At the GGA-PBEsol level, the (001) surface of Ir2 Rh1 (Immm, No. 71) (d_slab = 8.1 Å) shows an E_surf of 3.5 J m⁻².
According to r²SCAN, the (010) surface of Co2P2O7 (P21/c) (9.7 Å film) (remark: not the ground state) has an E_surf of 0.7 J m⁻².
According to PET-OMAD-S (machine-learned potential), the (100) surface of Hf5 N4 (I4/m, No. 87) (d_slab = 10.6 Å) has an E_surf of 2.1 J m⁻².
At the r²SCAN level, the (100) surface of Nb4 Pt1 (C2/m, No. 12) (d_slab = 13.2 Å) shows an E_surf of 3.2 J m⁻².
According to r²SCAN, the (110) surface of Hf4MnRh3 (P4/mmm) (4.5 Å film) (remark: doubtful) has an E_surf of 1.7 J m⁻².
According to SevenNet-0 (machine-learned potential), the (001) surface of N3 Sc2 Zr2 (C2/m, No. 12) (d_slab = 16.3 Å) has an E_surf of 1.2 J m⁻².
At the HISS+SOC level, the (11-20) surface of Hf1 P2 Y1 (R-3m, No. 166) (d_slab = 3.8 Å) (remark: doubtful: it includes the strain energy of another functional's geometry) shows an E_surf of 1.5 J m⁻².
According to HSE, the (110) surface of Pt5 Ru3 (P4/mmm, No. 123) (d_slab = 9.6 Å) (remark: doubtful: it includes the strain energy of another functional's geometry) has an E_surf of 2.5 J m⁻².
According to r2SCAN+rVV10, the (10-10) surface of Ni4 Sc3 Y1 (R-3m, No. 166) (d_slab = 6.4 Å) (remark: doubtful: it includes the strain energy of another functional's geometry) has an E_surf of 1.8 J m⁻².
At the MACE-MPA-0 (machine-learned potential) level, the (110) surface of Sr2HgAsSb (Cmc21) (8.8 Å film) shows an E_surf of 0.7 J m⁻².
According to EAM (force field), the (110) surface of Ag1 Co1 Zr4 (P4/mmm, No. 123) (d_slab = 6.8 Å) has an E_surf of 1.6 J m⁻².
According to r²SCAN, the (010) surface of Au1 Ni1 Zn3 (P2₁/m, No. 11) (d_slab = 3.7 Å) has an E_surf of 1.2 J m⁻².
According to r2SCAN+rVV10+SOC, the (001) surface of Ga6 Pd1 Ru5 (Immm, No. 71) (d_slab = 6.4 Å) (remark: doubtful: it includes the strain energy of another functional's geometry) has an E_surf of 2.2 J m⁻².
According to r²SCAN, the (001) surface of wolframite-type magnesium molybdate (d_slab = 4.9 Å) has an E_surf of 0.7 J m⁻².
According to GGA-PBEsol, the (110) surface of Al3 Co1 Cu2 Hf2 Zr1 (Amm2, No. 38) (d_slab = 5.6 Å) has an E_surf of 2.4 J m⁻².
According to r2SCAN+rVV10, the (11-20) surface of Cd2 Se3 Zn1 (P3m1, No. 156) (d_slab = 8.4 Å) has an E_surf of 0.4 J m⁻².
According to GGA-PBEsol, the (100) surface of Au3 Lu1 (Pmmn, No. 59) (d_slab = 4.9 Å) has an E_surf of 1.0 J m⁻².
According to GGA-PBEsol, the (110) surface of Al2 Cu1 Pt1 Ru2 (P4/mmm, No. 123) (d_slab = 8.5 Å) has an E_surf of 2.0 J m⁻².
At the WC level, the (100) surface of Co2 Pd1 Si2 (P4/mbm, No. 127) (d_slab = 6.6 Å) (remark: doubtful: it includes the strain energy of another functional's geometry) shows an E_surf of 2.5 J m⁻².
According to HISS, the (110) surface of Zr5Rh4Cu (P4/mmm) (9.3 Å film) (remark: doubtful: it includes the strain energy of another functional's geometry) has an E_surf of 1.5 J m⁻².
At the HSE level, the (11-20) surface of Br2 Sr2 Te1 (P-3m1, No. 164) (d_slab = 9.5 Å) shows an E_surf of 0.4 J m⁻².
At the GGA-PBEsol level, the (100) surface of Al2SSe2 (Imm2) (11.4 Å film) shows an E_surf of 0.5 J m⁻².
At the BEEF-vdW level, the (10-10) surface of Ni1 Si1 Ti1 (P-62m, No. 189) (d_slab = 5.2 Å) (remark: doubtful: it includes the strain energy of another functional's geometry) shows an E_surf of 2.6 J m⁻².
According to GGA-PBEsol, the (010) surface of GaAlN2 (Cm) (7.9 Å film) has an E_surf of 2.2 J m⁻².
At the r²SCAN level, the (11-20) surface of Ag2 Sr1 Zn1 (R3m, No. 160) (d_slab = 9.1 Å) shows an E_surf of 0.8 J m⁻².
At the r²SCAN level, the (110) surface of Mo1 Ta8 (I4/mmm, No. 139) (d_slab = 13.9 Å) shows an E_surf of 2.6 J m⁻².
According to r²SCAN, the (10-10) surface of Ca2Cu3Ge (P63/mmc) (13.8 Å film) has an E_surf of 0.9 J m⁻².
At the r2SCAN+D3(BJ) level, the (10-10) surface of TiPdIn (P63/mmc) (16.0 Å film) shows an E_surf of 2.1 J m⁻².
At the HSE level, the (100) surface of Au1 Ga2 Pt2 (P4/mbm, No. 127) (d_slab = 14.8 Å) (remark: doubtful: it includes the strain energy of another functional's geometry) shows an E_surf of 1.4 J m⁻².
According to GGA-PBEsol, the (311) surface of L12 TiIr3 (Pm-3m) (4.6 Å film) has an E_surf of 3.4 J m⁻².
At the MACE-MPA-0 (machine-learned potential) level, the (001) surface of Au6 Ga1 Mg5 (Immm, No. 71) (d_slab = 20.8 Å) shows an E_surf of 0.7 J m⁻².
At the SevenNet-0 (machine-learned potential) level, the (001) surface of Mo2 Si6 W1 (Fmmm, No. 69) (d_slab = 6.8 Å) shows an E_surf of 1.2 J m⁻².